Within r²SCAN+SOC, Zr2FePtSb2 (space group I-42d) (remark: The undoped crystal's own electrons and holes change the coefficient by 10 μV/K or more up to 10¹⁸ per cm³ at 900 K, and the second set's often at heavier doping and lower temperature too. Those values hang on the gap, and on giving electrons and holes the same relaxation time. HSE06 gives these bands a gap of 1.54 eV) is found to have an intrinsic Seebeck coefficient at 600 K with DOS scattering of 34 uV/K and an intrinsic Seebeck coefficient at 900 K with DOS scattering of -28 uV/K.
In3AlAs4 (space group P-43m) was studied in r²SCAN+SOC (remark: The undoped crystal's own electrons and holes change the coefficient by 10 μV/K or more up to 10¹⁸ per cm³ at 900 K, and the second set's often at heavier doping and lower temperature too. Those values hang on the gap, and on giving electrons and holes the same relaxation time. r2SCAN usually makes a gap too narrow. HSE06 gives these bands a gap of 0.93 eV), where its intrinsic Seebeck coefficient at 600 K with DOS scattering equals -516 uV/K and its intrinsic Seebeck coefficient at 900 K with DOS scattering equals -328 uV/K.
orthorhombic LaCuMg₂S₄ (space group Cmcm, no. 63) was studied in r²SCAN+SOC, where its intrinsic Seebeck coefficient at 900 K with DOS scattering equals -756 uV/K.
Hg2ZnS3 (space group Cmc21) was studied in HSE06+SOC, where its intrinsic Seebeck coefficient at 900 K with DOS scattering equals -686 uV/K.
Within r²SCAN+SOC, orthorhombic Sr₂PtO₃ (space group Immm, no. 71) (remark: The undoped crystal's own electrons and holes change the coefficient by 10 μV/K or more up to 10¹⁹ per cm³ at 600 K and up to 10²⁰ at 900 K, and the second set's often at heavier doping and lower temperature too. Those values, of which some even have their sign reversed, hang on the gap, and on giving electrons and holes the same relaxation time. r2SCAN usually makes a gap too narrow. HSE06 gives these bands a gap of 1.98 eV) is found to have an intrinsic Seebeck coefficient at 600 K with DOS scattering of -532 uV/K and an intrinsic Seebeck coefficient at 900 K with DOS scattering of -378 uV/K.
Within HSE06+SOC, beta-ZrSi is found to have an intrinsic Seebeck coefficient at room temperature with DOS scattering of -3 uV/K, an intrinsic Seebeck coefficient at 600 K with DOS scattering of -7 uV/K and an intrinsic Seebeck coefficient at 900 K with DOS scattering of -11 uV/K.
Within r²SCAN+SOC, monoclinic Bi₃AsTe₃ (space group P2₁/m, no. 11) (remark: The undoped crystal's own electrons and holes change the coefficient by 10 μV/K or more up to 10²⁰ per cm³ at 300 K, up to 10²¹ at 600 K and up to 10²¹ at 900 K, and the second set's often at heavier doping and lower temperature too. Those values, of which some even have their sign reversed, hang on the overlap, and on giving electrons and holes the same relaxation time. r2SCAN can close a real gap. HSE06 gives these bands no gap) is found to have an intrinsic Seebeck coefficient at room temperature with DOS scattering of -60 uV/K, an intrinsic Seebeck coefficient at 600 K with DOS scattering of -93 uV/K and an intrinsic Seebeck coefficient at 900 K with DOS scattering of -102 uV/K.
Within HSE06+SOC, orthorhombic Cu₂GeO₃ (space group Imm2, no. 44) is found to have an intrinsic Seebeck coefficient at 900 K with DOS scattering of -717 uV/K.